- monoclinic Cu6ZnGa2 (space group C2/m): r²SCAN ε′(633 nm) -14, Im(ε) at 633 nm 12